{"formula": "(010) orthorhombic Co₃Fe₂Mn surface", "sg": "Cmmm", "case": "8.0 Å thin film", "xc": "SOGGA", "electronic DOS in a window of about ±0.2 eV centered on the Fermi energy [states/eV per atom]": 1.119, "spin polarization around the Fermi energy [%]": -27.89, "maximum atom-resolved spin moment [μB]": 3.185}
{"formula": "(110) tetragonal Bi₂HfMgPt₂ surface", "sg": "I4̄2d", "case": "6.8 Å thin film", "xc": "PBEsol", "electronic DOS in a window of about ±0.2 eV centered on the Fermi energy [states/eV per atom]": 0.382}
{"formula": "Al₂CoNi₂Ti", "case": "film, in (010) orientation,, ~12 Å thick, indexed on the ordered crystal's axes, outermost Al replaced by Ge", "xc": "LDA", "electronic DOS in a window of about ±0.2 eV centered on the Fermi energy [states/eV per atom]": 0.666}
{"formula": "monoclinic Ga₂In₄Sr₃", "sg": "C2/m", "xc": "r2SCAN", "electronic DOS in a window of about ±0.2 eV centered on the Fermi energy [states/eV per atom]": 0.345}
{"formula": "(100) orthorhombic Au₂InSb surface", "sg": "Pmmn", "case": "4.3 Å thin film", "xc": "r2SCAN", "electronic DOS in a window of about ±0.2 eV centered on the Fermi energy [states/eV per atom]": 0.645}
{"formula": "Pd8SbSe2", "sg": "C2/m", "case": "(100) surface, 20.9 Å film", "xc": "PBEsol", "electronic DOS in a window of about ±0.2 eV centered on the Fermi energy [states/eV per atom]": 0.481}
{"formula": "(001) orthorhombic Au₂MnSn₆ surface", "sg": "Immm", "case": "21.4 Å thin film", "xc": "optB86b-vdW", "electronic DOS in a window of about ±0.2 eV centered on the Fermi energy [states/eV per atom]": 0.521, "spin polarization around the Fermi energy [%]": -25.90, "maximum atom-resolved spin moment [μB]": 2.710}
{"formula": "(100) orthorhombic HfMoN₂ surface", "sg": "Pnma", "case": "13.6 Å thin film", "xc": "HSE12s", "electronic DOS in a window of about ±0.2 eV centered on the Fermi energy [states/eV per atom]": 0.247}
{"formula": "tetragonal LaP₂Rh₂", "sg": "I4/mmm", "xc": "r2SCAN+SOC", "electronic DOS in a window of about ±0.2 eV centered on the Fermi energy [states/eV per atom]": 0.402}
{"formula": "rhombohedral Au₃Ba₂", "sg": "R3̄m", "xc": "HSEsol", "electronic DOS in a window of about ±0.2 eV centered on the Fermi energy [states/eV per atom]": 0.468}
{"formula": "monoclinic AuCaInMg", "sg": "C2/m", "xc": "PBEsol+D3(BJ)", "electronic DOS in a window of about ±0.2 eV centered on the Fermi energy [states/eV per atom]": 0.444}
{"formula": "(110) tetragonal AuLaYZn surface", "sg": "P4mm", "case": "7.7 Å thin film", "xc": "vdW-DF-C09", "remark": "doubtful", "electronic DOS in a window of about ±0.2 eV centered on the Fermi energy [states/eV per atom]": 0.960}
{"formula": "CaIn₂Pd₄", "case": "film, in (100) orientation,, ~12 Å thick, indexed on the ordered crystal's axes, outermost Ca replaced by Ba", "xc": "HSE06", "electronic DOS in a window of about ±0.2 eV centered on the Fermi energy [states/eV per atom]": 0.287}
{"formula": "Ti5ZnGa2", "sg": "I4/mmm", "case": "(100) surface, 9.9 Å film", "xc": "r2SCAN", "electronic DOS in a window of about ±0.2 eV centered on the Fermi energy [states/eV per atom]": 1.065}
{"formula": "Ni3CuAl3", "sg": "R3m", "xc": "HSE06", "electronic DOS in a window of about ±0.2 eV centered on the Fermi energy [states/eV per atom]": 0.426}
{"formula": "SrAu5Zn", "case": "(100) film, about 11 Å thick, with Pt for the outermost Au", "xc": "PBEsol", "remark": "doubtful", "electronic DOS in a window of about ±0.2 eV centered on the Fermi energy [states/eV per atom]": 0.319}
{"formula": "Hf2TaGe6", "sg": "C222", "case": "(001) surface, 20.7 Å film", "xc": "PBEsol", "electronic DOS in a window of about ±0.2 eV centered on the Fermi energy [states/eV per atom]": 0.394}
{"formula": "AlAs₂Zr₆", "case": "film, in (101̄0) orientation,, ~13 Å thick, indexed on the ordered crystal's axes, outermost Zr replaced by Sc", "xc": "HISS", "electronic DOS in a window of about ±0.2 eV centered on the Fermi energy [states/eV per atom]": 0.488}
{"formula": "(010) monoclinic Ba₂O₆ReSr surface", "sg": "C2/m", "case": "8.9 Å thin film", "xc": "HSE03", "remark": "doubtful: the average over energy may be far from the value at the Fermi level itself, and can even change the other way", "electronic DOS in a window of about ±0.2 eV centered on the Fermi energy [states/eV per atom]": 0.344}
{"formula": "hexagonal Mo₂Ru₃W", "sg": "P6̄m2", "xc": "PBEsol", "electronic DOS in a window of about ±0.2 eV centered on the Fermi energy [states/eV per atom]": 0.872, "modulus of rigidity (Hill average) [GPa]": 132.8, "Hill-averaged Young's modulus [GPa]": 348.6, "elastic stiffness coefficient c11 [GPa]": 489.4, "elastic stiffness coefficient c12 [GPa]": 256.6, "elastic stiffness coefficient c13 [GPa]": 178.4}
{"formula": "Nb5Cu", "sg": "P4/mmm", "case": "(110) surface, 9.3 Å film", "xc": "GAM", "electronic DOS in a window of about ±0.2 eV centered on the Fermi energy [states/eV per atom]": 1.131}
{"formula": "(110) tetragonal Al₂NiTa surface", "sg": "P4/mmm", "case": "8.0 Å thin film", "xc": "HSE06", "electronic DOS in a window of about ±0.2 eV centered on the Fermi energy [states/eV per atom]": 0.382}
{"formula": "PdAuIn2", "sg": "P4/mmm", "case": "(110) surface, 7.0 Å film", "xc": "BEEF-vdW", "remark": "doubtful: the k-mesh, or the interpolation on it, may be too coarse", "electronic DOS in a window of about ±0.2 eV centered on the Fermi energy [states/eV per atom]": 0.410}
{"formula": "TiGa2", "sg": "I41/amd", "case": "(001) surface, 18.1 Å film", "xc": "vdW-DF-cx", "electronic DOS in a window of about ±0.2 eV centered on the Fermi energy [states/eV per atom]": 0.405}
{"formula": "orthorhombic Ge₂MoSi₂W", "sg": "Amm2", "xc": "HSE06", "electronic DOS in a window of about ±0.2 eV centered on the Fermi energy [states/eV per atom]": 0.059}
{"formula": "(110) cubic AlCuIrNi surface", "sg": "F4̄3m", "case": "6.2 Å thin film", "xc": "HSE06", "electronic DOS in a window of about ±0.2 eV centered on the Fermi energy [states/eV per atom]": 0.484}
{"formula": "(100) tetragonal Cu₃Ni₄Ti surface", "sg": "I4/mmm", "case": "5.5 Å thin film", "xc": "PBEsol", "electronic DOS in a window of about ±0.2 eV centered on the Fermi energy [states/eV per atom]": 0.744}
{"formula": "(112̄0) trigonal Ce₂O₂S surface", "sg": "P3̄m1", "case": "7.8 Å thin film", "xc": "PBEsol+SOC", "electronic DOS in a window of about ±0.2 eV centered on the Fermi energy [states/eV per atom]": 2.386, "maximum atom-resolved spin moment [μB]": 0.826, "maximum magnitude of the site-projected orbital moment [μB]": 0.775}
{"formula": "(100) tetragonal FeNiPd surface", "sg": "I4mm", "case": "3.9 Å thin film", "xc": "r2SCAN", "electronic DOS in a window of about ±0.2 eV centered on the Fermi energy [states/eV per atom]": 0.729, "spin polarization around the Fermi energy [%]": -63.96, "maximum atom-resolved spin moment [μB]": 3.247}
{"formula": "CuPt₂", "case": "film, in (0001) orientation,, about 13 Å thick, with palladium in place of the outermost platinum", "xc": "HSE06", "remark": "doubtful", "electronic DOS in a window of about ±0.2 eV centered on the Fermi energy [states/eV per atom]": 0.627}
{"formula": "(101) tetragonal Co₄PdSc₅ surface", "sg": "P4/mmm", "case": "9.1 Å thin film", "xc": "BEEF-vdW", "electronic DOS in a window of about ±0.2 eV centered on the Fermi energy [states/eV per atom]": 0.851}
{"formula": "(112̄0) trigonal Al₂CuHf₂Ni₃ surface", "sg": "P3m1", "case": "10.2 Å thin film", "xc": "PBEsol", "electronic DOS in a window of about ±0.2 eV centered on the Fermi energy [states/eV per atom]": 0.709}